[r2SCAN+rVV10] charge-compensated Ba-doped tetragonal Hf0.5Zr0.5O2 (P42/nmc) with Ba on 3.12% of cation sites and vacancies on 1.56% of O sites, in-plane cell vectors of the polar phase's (001) plane scaled by -3% biaxial strain, own orientation of lowest energy, one special quasi-random Zr16Hf15BaO63 cell (remark: the tetragonal cell is distorted, and is tetragonal only on average): mean in-plane stress (positive if tensile) = -10.2 GPa
[r2SCAN+rVV10] ZrO2 with the monoclinic P21/c crystal structure, lattice-matched to the polar phase's (101) plane under -3% biaxial strain, in its own preferred orientation by energy (remark: the monoclinic phase is strongly distorted): mean in-plane stress (positive if tensile) = -3.6 GPa